DFT results

1. Sc₆PTe₃Se₂ in C2/m, neutral antisite Te on the Se sublattice, relative to the pure elements, supercell of 36 atoms: BLYP (remark: doubtful: it includes the strain energy of another functional's geometry) E_f 1.52 eV